DFT results

crystal & case & functional & remark & average initial-state Ga 1s binding energy shift of the 39 atoms coordinated by 4 O, relative to the average over all Ga atoms [eV] & average initial-state Ga 1s binding energy shift of the 28 atoms coordinated by 5 O, relative to the average over all Ga atoms [eV] & average initial-state Ga 1s binding energy shift of the 5 atoms coordinated by 6 O, relative to the average over all Ga atoms [eV] \\
\hline
Ga2O3 in the amorphous phase & 72 Ga atoms, pristine, quenched model 5 & r2SCAN meta-GGA & not checked against measurements; a learned potential made the glass & 0.07 & -0.08 & -0.08 \\